DFT results

a-HfO2–Nb2O5 (87 mol% HfO2, 13 mol% Nb2O5) was studied in r²SCAN+rVV10 (remark: a learned potential made the glass), where its harmonic specific heat at 100 K equals 0.127 J g⁻¹ K⁻¹, its harmonic specific heat at 150 K equals 0.190 J g⁻¹ K⁻¹, its harmonic specific heat at 200 K equals 0.239 J g⁻¹ K⁻¹, its harmonic specific heat at 250 K equals 0.276 J g⁻¹ K⁻¹, its harmonic specific heat at 300 K equals 0.304 J g⁻¹ K⁻¹ and its harmonic specific heat at 400 K equals 0.339 J g⁻¹ K⁻¹.